revPBE predicts that Ru2NbSr3O9 [Cmmm] (under biaxial strain of -1% in the (001) plane) has a net magnetic moment μ of 0.20 μ_B/atom.

r2SCAN meta-GGA predicts that Sr2RhO4 (distrontium rhodate) [I4/mmm] has a net magnetic moment μ of 0.16 μ_B/atom.

DFT-LDA gives CoAuAg2 [Pmm2] a net magnetic moment μ of 0.44 μ_B/atom.

r2SCAN meta-GGA gives MnCr3Se4 [P2/m] (uniaxially strained by +1.2% along [100]) a net magnetic moment μ of 0.09 μ_B/atom.

GGA-PBEsol predicts that B2 iron monoaluminide has a net magnetic moment μ of 0.35 μ_B/atom.

DFT-LDA predicts that BiFeO3 (bismuth iron oxide) [R3c] (under biaxial strain of -1% in the (10-10) plane) (remark: doubtful) has a net magnetic moment μ of 0.52 μ_B/atom. In experiments on BiFeO3 (perovskite), the saturation moment per atom is 0.01 μB (in a saturating field, 5 K, weak ferromagnetism of canted antiferromagnet, epitaxial film, SQUID magnetometry).

r2SCAN meta-GGA gives Cr2Te2O7 [Imma] a net magnetic moment μ of 0.73 μ_B/atom.

GGA-PBE gives CuMgO2 [Amm2] a net magnetic moment μ of 0.00 μ_B/atom.

GGA-PBEsol predicts that Mn2OTe [Pmm2] (on the lattice of Mn2OSe) has a net magnetic moment μ of 0.00 μ_B/atom.

rSCAN predicts that double perovskite IrLaBa2O6 [R-3] (under biaxial strain of +2.4% in the (0001) plane) has a net magnetic moment μ of 0.20 μ_B/atom.

r2SCAN meta-GGA predicts that H2MnFeO4 [Pmc2_1] (under an applied pressure of 6 GPa) has a net magnetic moment μ of 0.12 μ_B/atom.

GGA-PBE predicts that a freestanding sheet of Bi2CrS2Te2 (strained +1.5% along both in-plane axes) has a net magnetic moment μ of 0.57 μ_B/atom.

GGA-PBEsol predicts that TiCrSiN [R3m] (under biaxial strain of +1% in the (0001) plane) has a net magnetic moment μ of 0.20 μ_B/atom.

GGA-PBEsol predicts that MnBi (manganese bismuthide) [P6_3/mmc] has a net magnetic moment μ of 1.70 μ_B/atom. Measurements on it find a saturation moment per atom of 1.98 μB (0 K).

DFT-LDA gives GdBa [Pm-3m] (under biaxial strain of -2% in the (001) plane) a net magnetic moment μ of 3.79 μ_B/atom.

PBE+U gives WCo3Li4O8 [R-3m] a net magnetic moment μ of 0.56 μ_B/atom.

DFT-LDA predicts that MgZn2-type Mn2Th has a net magnetic moment μ of 1.46 μ_B/atom.

PBE+U gives Ni12Eu2As4P3 [P-6] a net magnetic moment μ of 0.00 μ_B/atom.

PBE+U gives cryolite-type Na3GdBr6 [P21/c] a net magnetic moment μ of 0.70 μ_B/atom.

GGA-PBE gives ordered Ba0.5Sr0.5RuO3 [Amm2] (under uniaxial strain of +3% in the [100] direction, other dimensions fixed) a net magnetic moment μ of 0.00 μ_B/atom.

GGA-PBEsol predicts that Mo7Co [Cmmm] has a net magnetic moment μ of 0.21 μ_B/atom.

DFT-LDA gives MoMnP2 [P-6m2] (under an applied pressure of 3 GPa) a net magnetic moment μ of 0.00 μ_B/atom.

LDA+U predicts that W2NiLi2O8 [P-1] (-1.5% (010) biaxial strain, out-of-plane dimension fixed) has a net magnetic moment μ of 0.15 μ_B/atom.

GGA-PBE gives MnO2 (manganese(IV) oxide) [P4_2nm] (under an applied pressure of 4 GPa) a net magnetic moment μ of 0.00 μ_B/atom.